RhNiZn2 (I4/mmm) by r2SCAN => D(E) averaged from about 0.4 eV below to about 0.4 eV above E_F 0.386 states/eV per atom
rhombohedral Ni₃W (R3̄m, #166) by PBEsol => D(E) averaged from about 0.4 eV below to about 0.4 eV above E_F 1.470 states/eV per atom, DOS spin polarization near E_F 20.86 %, largest normal-mode wavenumber at the simulation cell's Brillouin-zone center 238.9 cm^-1, maximum local spin moment 0.549 Bohr magnetons
orthorhombic LaO (Fddd, #70) by optPBE-vdW => D(E) averaged from about 0.4 eV below to about 0.4 eV above E_F 0.505 states/eV per atom
monoclinic Ca₉Te₂Se (C2/m, #12) by r2SCAN+SOC => D(E) averaged from about 0.4 eV below to about 0.4 eV above E_F 0.683 states/eV per atom
WMoAgAl9 (P312) by r2SCAN+SOC => D(E) averaged from about 0.4 eV below to about 0.4 eV above E_F 0.422 states/eV per atom
Zr5TiZn2In4 (I4/mmm) by r2SCAN => D(E) averaged from about 0.4 eV below to about 0.4 eV above E_F 0.717 states/eV per atom, largest normal-mode wavenumber at the simulation cell's Brillouin-zone center 234.5 cm^-1, mixing energy relative to Zr₃ZnIn₂ and Ti₃ZnIn₂ in the P4/mmm structure 7.529 meV per atom
NiBiIn4 (P4/mmm) by WC => D(E) averaged from about 0.4 eV below to about 0.4 eV above E_F 0.494 states/eV per atom
Zr6Ti4AgAu (I4/mmm) by optB86b-vdW => D(E) averaged from about 0.4 eV below to about 0.4 eV above E_F 1.184 states/eV per atom